{"compound": "CeRu2P2", "space_group": "I4/mmm, No. 139", "system": "Se at the P position (Se_P), 1 in 10", "method": "DFT (PBEsol)", "ΔE_sub [eV]": 1.5}
{"compound": "NbCo(10-10)", "space_group": "P6_3/mmc, No. 194", "system": "4.3 Å film", "method": "hybrid DFT (HSE06)", "theoretical bandgap energy [eV]": 0.0}
{"compound": "AgBiSF2(100)", "space_group": "Cmcm, No. 63", "system": "7.6 Å film", "method": "SG4", "EA [eV]": 3.2}
{"compound": "Cr3Al4", "space_group": "I4/mmm, No. 139", "method": "DFT (PBEsol)", "net spin moment [μB per atom]": 0.3}
{"compound": "U4Re7Si6", "space_group": "Im-3m, No. 229", "system": "neutral Si vacancy defect (Vac_Si), 34-atom cell", "method": "PBEsol+SOC", "D(E) averaged from about 0.4 eV below to about 0.4 eV above E_F [states/eV per atom]": 1.036}
{"compound": "Sr5Pb3F", "space_group": "Fmmm", "system": "O substituting for F, 1 in 4", "method": "r2SCAN+rVV10", "D(E) averaged from about 0.4 eV below to about 0.4 eV above E_F [states/eV per atom]": 0.584}
{"compound": "Mg2InPN4", "space_group": "Pmn2_1, No. 31", "method": "DFT (PBEsol)", "theoretical bandgap energy [eV]": 1.9}
{"compound": "Ca2MnTaO6", "space_group": "P2_1/m, No. 11", "system": "neutral Ta vacancy defect (Vac_Ta), 40-atom cell, from the pure elements", "method": "hybrid DFT (HSE06)", "remark": "doubtful: it includes the strain energy of another functional's geometry", "defect formation enthalpy ΔH_f [eV]": 14.3}
{"compound": "V4InC2Sb(11-20)", "space_group": "P-6m2, No. 187", "system": "6.1 Å film", "method": "HISS", "D(E) averaged from about 0.2 eV below to about 0.2 eV above E_F [states/eV per atom]": 0.364}
{"compound": "Ti5Cu2Al3", "space_group": "P-1", "system": "neutral Cu vacancy, 30-atom cell, from the pure elements", "method": "DFT (PBEsol)", "defect formation enthalpy ΔH_f [eV]": 2.0}
{"compound": "GaAl4BN6", "space_group": "P3, No. 143", "system": "neutral B vacancy defect (Vac_B), 72-atom cell", "method": "hybrid DFT (HSE06)", "theoretical width of the largest electronic gap close to E_F [eV]": 2.742, "theoretical HOMO-LUMO energy gap ΔE_HL [eV]": 1.486, "net μ_spin per cell [μ_B]": 3, "largest single-site spin moment (m_max) [μ_B]": 0.565}
{"compound": "Rb2NiCl5", "space_group": "I4mm, No. 107", "method": "PET-OMat-S (machine-learned potential)", "elastic modulus C44 [GPa]": 6.93, "highest zone-center phonon frequency of the computed cell [cm⁻¹]": 340.7, "ν_H": 0.277, "aggregate compressional wave velocity V_P [km s⁻¹]": 2.623, "transverse elastic wave velocity in the polycrystal [km s⁻¹]": 1.458, "Debye temperature from elastic constants [K]": 154.0}
{"compound": "ScVO3", "space_group": "Pnma", "system": "(001) surface, 7.5 Å film", "method": "DFT (r2SCAN)", "net spin moment [μB per atom]": 0.4}
{"compound": "Ga2Al10SiAs5Sb6", "space_group": "Cm", "system": "close pair", "method": "DFT-LDA", "theoretical width of the largest electronic gap close to E_F [eV]": 0.217, "theoretical HOMO-LUMO energy gap ΔE_HL [eV]": 0.000}
{"compound": "Zn3SSe2", "space_group": "P3m1, No. 156", "system": "neutral Zn vacancy defect (Vac_Zn) (site 4 of 6), 36-atom cell", "method": "DFT (PBEsol)", "remark": "doubtful", "net μ_spin per cell [μ_B]": 0.174, "largest single-site spin moment (m_max) [μ_B]": 0.024}
{"compound": "TiPd2", "system": "(001)-oriented slab, about 9 Å thick, with Co for the outermost Pd", "method": "DFT (r2SCAN)", "remark": "doubtful", "WF [eV]": 4.4}
{"compound": "ZrIrPtZn(100)", "space_group": "I-4m2, No. 119", "system": "10.2 Å film", "method": "PET-OMAD-S (machine-learned potential)", "surface energy γ [J m⁻²]": 2.1}
{"compound": "Cs4RhO4", "space_group": "I4/m", "system": "(100) surface, 8.6 Å film", "method": "DFT (r2SCAN)", "remark": "not the ground state", "surface energy γ [J m⁻²]": 0.4}
{"compound": "WRhPtNi", "space_group": "I-4m2", "system": "(100) surface, 9.5 Å film", "method": "vdW-DF", "D(E) averaged from about 0.2 eV below to about 0.2 eV above E_F [states/eV per atom]": 1.031}
{"compound": "RhCo2NiAl4", "space_group": "R-3m, No. 166", "method": "OFR2", "remark": "doubtful: it includes the strain energy of another functional's geometry", "ΔE_f [eV per atom]": -0.7}
{"compound": "Ga4BAs3Sb2(11-20)", "space_group": "R3m, No. 160", "system": "8.0 Å film", "method": "DFT (PBEsol)", "ionisation energy [eV]": 4.7}
{"compound": "Y6PdIn2", "space_group": "P-62m, No. 189", "method": "DFT (PBEsol)", "D(E) averaged from about 0.4 eV below to about 0.4 eV above E_F [states/eV per atom]": 1.358}
{"compound": "CdHg2Te3(100)", "space_group": "I-4m2, No. 119", "system": "9.2 Å film", "method": "hybrid DFT (HSE06)", "EA [eV]": 4.0}
{"compound": "Pd3Pb", "space_group": "R-3m, No. 166", "method": "DFT (r2SCAN)", "D(E) averaged from about 0.4 eV below to about 0.4 eV above E_F [states/eV per atom]": 0.441}